Computed values

Formula; Space group; Theory; Energy of formation [eV per atom]
In3P2Sb; I-4m2; LDA; -0.1
Zr₄Al₂CN; P3̄m1, no. 164; PET-MAD-S 1.6 (machine-learned potential); -1.0
PtAgCu₂; I4̄m2, no. 119; r2SCAN; 0.0
TaMoC₂; P3̄m1, no. 164; r2SCAN; -0.1